According to transition-state theory on rev-vdW-DF2//r2SCAN+rVV10, the etch step (*O)SiF3 + COF2(g) → *OCOF + SiF4(g) (COF2 breaking the last Si-O back bond; once the site has reacted with 2 HF) on OH-terminated SiO2(101) (α-cristobalite, single silanols, 4.9 OH nm⁻²) (supercell cross-section 1.63 nm²) (remark: r2SCAN+rVV10 missed its lab check on barriers) has a log10(r/s⁻¹) for barrier crossing per vacant site from the gas at 1 Torr and 25 °C of -35.4, a log10(r/s⁻¹) for barrier crossing per vacant site from the gas at 1 Torr and 250 °C of -20.9, a log10(r/s⁻¹) for barrier crossing per vacant site from the gas at 1 Torr and 600 °C of -12.9, a log10(k/s⁻¹) for barrier crossing from the adsorbed state at 25 °C of -29.2, a log10(k/s⁻¹) for barrier crossing from the adsorbed state at 250 °C of -12.8 and a log10(k/s⁻¹) for barrier crossing from the adsorbed state at 600 °C of -4.1. At the transition-state theory on r2SCAN+rVV10 level, the etch step (*N)3SiF + H2O(g) → (*N)2SiF(OH) + *NH (H2O breaking the Si-N back bond) on amorphous Si3N4 with 4.3 NH2 and 4.3 NH per nm² (reactant-state bonds at one Si centre: r(Si–F) = 1.59 Å, r(Si–N) = 1.73/1.76/1.78 Å, cell area = 1.16 nm²) (remark: this method missed its lab check on barriers; its edge-sharing tetrahedra may be unusually reactive; one patch of a glass that a learned potential made; one site of one small amorphous model; the surface is metastable, as it has a lower form) shows a log10(rate/s⁻¹) per free site, from the gas at 1 Torr and 25 °C of -3.9, a log10(rate/s⁻¹) per free site, from the gas at 1 Torr and 250 °C of -1.7, a log10(rate/s⁻¹) per free site, from the gas at 1 Torr and 600 °C of -0.4, a log10(k/s⁻¹) from the adsorbed state at 25 °C of -3.5, a log10(k/s⁻¹) from the adsorbed state at 250 °C of 2.9 and a log10(k/s⁻¹) from the adsorbed state at 600 °C of 6.2. At the transition-state theory on RPBE//r2SCAN+rVV10 level, the reaction H2(g) + Cl* → H* + HCl(g) (exchange with a surface group; the two bonds swap partners) at a surface Si atom on otherwise H-covered (0001) surface of 4H-SiC (with an H-terminated Si neighbour, 0.98 nm² supercell) (remark: not checked against measurements) shows a log10(rate/s⁻¹) per free site from the gas at 1 Torr, 1100 °C of -5.5, a log10(rate/s⁻¹) per free site from the gas at 1 Torr, 1350 °C of -3.9 and a log10(rate/s⁻¹) per free site from the gas at 1 Torr, 1600 °C of -2.8. According to transition-state theory on r2SCAN+rVV10, the etch step (*Si)GeBr3 + HCl(g) → *SiH + GeBr3Cl(g) (HCl breaking the last Ge-Si back bond) on (111) surface of silicon with every outermost atom terminated by a single hydrogen atom (supercell cross-section 1.15 nm²) (remark: this method missed its lab check on barriers) has a log10(r/s⁻¹) for barrier crossing per vacant site from the gas at 1 Torr and 25 °C of -33.9, a log10(r/s⁻¹) for barrier crossing per vacant site from the gas at 1 Torr and 250 °C of -18.2, a log10(r/s⁻¹) for barrier crossing per vacant site from the gas at 1 Torr and 600 °C of -9.6, a log10(k/s⁻¹) for barrier crossing from the adsorbed state at 25 °C of -28.6 and a log10(k/s⁻¹) for barrier crossing from the adsorbed state at 250 °C of -11.4. According to transition-state theory on r2SCAN+rVV10, the reaction SiHCl3(g) + H* → SiHCl2* + HCl(g) (exchange with a surface group; the two bonds swap partners) at a surface Ge atom on Ge(111)-H surface (periodic surface cell, 1.25 nm²) (remark: not checked against measurements) has a log10(rate/s⁻¹) per free site from the gas at 1 Torr, 300 °C of -13.6, a log10(rate/s⁻¹) per free site from the gas at 1 Torr, 400 °C of -11.2, a log10(rate/s⁻¹) per free site from the gas at 1 Torr, 500 °C of -9.5, a log10(k/s⁻¹) from the adsorbed state at 300 °C of -4.3, a log10(k/s⁻¹) from the adsorbed state at 400 °C of -1.8 and a log10(k/s⁻¹) from the adsorbed state at 500 °C of 0.1. At the transition-state theory on r2SCAN+rVV10 level, the etch step F2(g) → F (on a further Si) + F (on its neighbour Ge and a further Si), with the surface's Ge-Si parted (the first reaction of F2 near the Ge-Ge back bond of (*Ge)GeF3; once the site has reacted with 2 F2) on Si0.5Ge0.5(100)-(2×1), with one F on each dimer atom (1.22 nm^2 surface supercell) (remark: this method missed its lab check on barriers; another bond may react more easily; one random arrangement of the alloy; the saddle may be that of another motion) shows a log10(rate/s⁻¹) per free site, from the gas at 1 Torr and 250 °C of 4.4 and a log10(rate/s⁻¹) per free site, from the gas at 1 Torr and 600 °C of 4.1. At the transition-state theory on r2SCAN+rVV10 level, the etch step HF(g) → F (on 1 Ti) + H (on 1 O) (HF splitting its H-F bond, starting over Ti and O) on anatase TiO2(001) with 4.7 terminal OH groups per nm², hydroxylated (1.28 nm^2 surface supercell) (remark: not checked against measurements) shows a log10(rate/s⁻¹) per free site, from the gas at 1 Torr and 600 °C of 4.7, a log10(k/s⁻¹) from the adsorbed state at 25 °C of 11.3, a log10(k/s⁻¹) from the adsorbed state at 250 °C of 11.6 and a log10(k/s⁻¹) from the adsorbed state at 600 °C of 11.8. At the transition-state theory on ωB97M-V//r2SCAN+rVV10 level, the reaction O-Hf(NEtMe)3* + H2O → O-Hf(NEtMe)2(OH)* + HNEtMe (co-reactant's ligand exchange; following O-H* + Hf(NEtMe)4 → O-Hf(NEtMe)3* + HNEtMe; the grafted Hf is bonded to two O of the surface) on hydroxylated m-ZrO2(-111) (4.5 bridging OH nm⁻²) (periodic surface cell, 1.33 nm²) (remark: r2SCAN+rVV10 missed its lab check on barriers; a higher saddle may lie on the way; the barrier may be largely the molecule's release from another site) shows a log10(rate/s⁻¹) per free site from the gas at 1 Torr, 300 °C of 2.3, a log10(rate/s⁻¹) per free site from the gas at 1 Torr, 400 °C of 2.2, a log10(k/s⁻¹) from the adsorbed state at 100 °C of -2.8, a log10(k/s⁻¹) from the adsorbed state at 200 °C of 0.5, a log10(k/s⁻¹) from the adsorbed state at 300 °C of 2.6 and a log10(k/s⁻¹) from the adsorbed state at 400 °C of 4.1. At the transition-state theory on r2SCAN+rVV10 level, the etch step CH3Cl(g) → CH3 (on 1 O) + Cl (on 2 In) (CH3Cl breaking its C-Cl bond) on clean bixbyite In2O3(111) surface (supercell cross-section 1.78 nm²) (remark: not checked against measurements) shows a log10(r/s⁻¹) for barrier crossing per vacant site from the gas at 1 Torr and 250 °C of -5.3, a log10(r/s⁻¹) for barrier crossing per vacant site from the gas at 1 Torr and 600 °C of -2.2, a log10(k/s⁻¹) for barrier crossing from the adsorbed state at 25 °C of -13.5, a log10(k/s⁻¹) for barrier crossing from the adsorbed state at 250 °C of -2.4 and a log10(k/s⁻¹) for barrier crossing from the adsorbed state at 600 °C of 3.5.